Within r2SCAN+rVV10, Am1 In2 Te4 (space group #66) is found to have a mean Bader charge (In) of 0.81 e, a mean Bader charge (Am) of 1.38 e and a mean Bader charge (Te) of -0.75 e.
Nb1 Si1 V2 (space group #63) was studied in r2SCAN meta-GGA, where its resistivity times mean free path along worst axis equals 18.0 ×10⁻¹⁶ Ω m².